r²SCAN gives an ordered alloy with Ti on 1 of 16 Ru sites in Ru [P63/mmc] (neutral Ru15Ti cell of symmetry P-6m2, in tension along [0001], other stresses relaxed) (remark: run without spin, though a magnetic state lies lower at the highest stress) a transverse strain ε_[2-1-10] under an applied tensile strain of 15% of -2.8 %.

r²SCAN gives indium arsenide [F-43m] (uniaxial tension along [111] superimposed on a constant hydrostatic pressure of 4 GPa, other stress components relaxed, stress and strain relative to the hydrostatic state) a transverse strain perpendicular to the loading direction and to [1-10] at 1% tensile strain of -0.3 %, a transverse strain perpendicular to the loading direction and to [1-10] at 2.5% tensile strain of -0.7 %, a transverse strain perpendicular to the loading direction and to [1-10] at 5% tensile strain of -1.3 %, a transverse strain perpendicular to the loading direction and to [1-10] at 7.5% tensile strain of -1.8 %, a transverse strain perpendicular to the loading direction and to [1-10] at 10% tensile strain of -2.3 % and a transverse strain perpendicular to the loading direction and to [1-10] at 12.5% tensile strain of -2.7 %.